Computed values

| compound | system | functional | remark | Bader atomic charge q(O) in the electronic ground state [e] | QTAIM charge of O in the presence of the core hole, including the hole's charge [e] | spread of initial-state O 1s binding-energy shifts over like sites (maximum minus minimum) [eV] |
|---|---|---|---|---|---|---|
| hydroxylated monoclinic HfO2(-111), with 2.3 terminal OH, 2.3 bridging OH and 2.3 H2O per nm² | surface O atom (bonded to 2 H and Hf; donating an H bond to Cl; 0.2 Å above the adsorbate-free surface's top heavy atom; one of 2 alike) beside reacted SiCl4 (split into Cl3Si (on Hf and O) and Cl (with no bond to the surface)), coverage 0.76 per nm² | r2SCAN on r2SCAN+rVV10 geometries | other products may be lower | -1.33 | -0.84 | 0.07 |